Calculated properties

[r2SCAN+rVV10] In-substituted GaN in the layered hexagonal phase, kept flat, with In at 16.7% cation-site occupancy, clamped to the wurtzite phase's (0001) plane at 0% biaxial strain, one quasi-random Ga40In8N48 cell (remark: not checked against measurements): a-axis lattice parameter = 3.236 Å, c-axis lattice constant = 5.177 Å